Within DFT (r2SCAN), an O atom (bonded to 2 In and 2 Zn; 3.77 Å from the defect) at interstitial H (charge -1; as H on metal; nearest metals Ga at 1.6 Å, Zn at 1.8 Å, Ga at 3.0 Å, Zn at 3.2 Å and Ga at 3.3 Å) in low-density amorphous InGaZnO₄ (5.24 g/cm³) (remark: not checked against measurements; a learned potential made the glass; usually not the lowest form at this charge; without the cell's charged background, about 0.2 eV higher per unit of positive charge; with the core hole its sign may differ) is found to have an initial-state contribution to the O 1s binding energy shift from the average over O atoms in the defect-free film of -0.30 eV and an initial-state chemical shift of the O 1s XPS binding energy from the same atom's defect-free value of 0.00 eV.